DFT results

NbCoRhIn in F-43m
functional: r2SCAN
nearest-neighbour Co–In distance: 2.73 angstrom
nearest-neighbour Nb–Co distance: 2.73 angstrom
nearest-neighbour Nb–Rh distance: 2.73 angstrom

Ca4RhGa in C2/c
functional: r2SCAN
elastic constant C44: 14.9 GPa
elastic constant C55: 10.6 GPa
elastic constant C66: 6.4 GPa
elastic constant C15: 12.1 GPa
elastic constant C25: 4.3 GPa
elastic constant C35: 0.3 GPa

RbPaSeS2 in P4/mmm
functional: r2SCAN+rVV10
number of electrons in occupied 4p states per Rb atom: 6.0
barycentre of the filled part of the Rb 4p band referenced to the valence band edge E_v: -10.39 eV
number of electrons in occupied 6d states per Pa atom: 2.8
number of electrons in occupied 5f states per Pa atom: 1.7
barycentre of the filled part of the Pa 5f band referenced to the valence band edge E_v: -1.65 eV
number of electrons in occupied 4p states per Se atom: 4.5

Sr2B2S5 in P1
functional: r2SCAN+rVV10
elastic constant C11: 35.1 GPa
elastic constant C12: 24.5 GPa
elastic constant C13: 28.1 GPa
elastic constant C22: 56.9 GPa
elastic constant C23: 13.6 GPa
elastic constant C33: 66.6 GPa